Cd2SSe(11-20) slab [P3m1, no. 156], 4.3 Å film
functional: PBE+D3(BJ)
remark: doubtful: it includes the strain energy of another functional's geometry
surface energy: 0.39 J m⁻²

Ru2PtCoAl2(110) slab [P4mm, no. 99], 6.2 Å film
functional: DFT-PBE
surface energy: 1.91 J m⁻²

Ga2NAs [P3m1], (11-20) surface, 7.1 Å film
functional: DFT-PBEsol
surface energy: 0.13 J m⁻²

Ti3NbN4(110) slab [P4/mmm, no. 123], 10.8 Å film
functional: DFT-PBEsol
remark: doubtful: it includes the strain energy of another functional's geometry
surface energy: 1.55 J m⁻²